Computed values

Formula; Space group; Method; Remark; Fermi surface area (both spin channels included) [Å⁻²]; ⟨v_F⟩ [×10⁵ m/s]; N(E_F) [states/(eV atom)]
L12 VRh3; -; r2SCAN+SOC; not checked against measurements; 32.7; 6.00; 0.516
NbPd2; No. 71; DFT-PBEsol; not checked against measurements; 37.3; 6.09; 0.601
SrNi2Ge; P63/mmc; DFT-PBEsol; not checked against measurements; 29.2; 6.13; 0.574
rocksalt lutetium monosulfide; No. 225; r2SCAN+SOC; not checked against measurements; 32.2; 10.4; 0.406
ScGe (scandium monogermanide); No. 63; hybrid DFT (HSE06); not checked against measurements; 19.2; 6.24; 0.377
cubic Laves phase TiCr2; -; RPBE; not checked against measurements; 23.0; 4.22; 0.536
niobium tin carbide MAX phase; -; r2SCAN+SOC; not checked against measurements; 26.2; 7.08; 0.403
Nb (niobium); -; hybrid DFT (HSE06); not checked against measurements; 75.7; 7.79; 1.20